- MnCuGa (space group No. 194), +2.4% biaxial strain in the (11-20) plane: DFT-r2SCAN density of states within about 0.2 eV of the Fermi level 0.488 states/eV per atom, spin polarisation near the Fermi level -53.89 %, largest spin moment on one atom 3.906 μB, energy relative to the unstrained cell 9.437 meV/atom, mean in-plane stress, positive in tension 4.112 GPa
- V3N (space group P6322), on the lattice of Fe3N: r2SCAN+rVV10 density of states within about 0.2 eV of the Fermi level 1.097 states/eV per atom
- LaYFe2Ge2Si4 (space group No. 38): DFT-r2SCAN density of states within about 0.2 eV of the Fermi level 0.412 states/eV per atom
- HfPtNiGa (space group No. 187): r2SCAN+SOC density of states within about 0.2 eV of the Fermi level 0.449 states/eV per atom
- WAs2 (tungsten diarsenide) (space group No. 181): LDA (VWN) density of states within about 0.2 eV of the Fermi level 0.484 states/eV per atom
- Zn3STe2 (space group No. 164): DFT (LDA) density of states within about 0.2 eV of the Fermi level 0.375 states/eV per atom
- Pd7Hg (space group No. 225): optB88-vdW density of states within about 0.2 eV of the Fermi level 1.579 states/eV per atom
- Ti2PdSb3 (space group P-4m2): AM05 density of states within about 0.2 eV of the Fermi level 0.769 states/eV per atom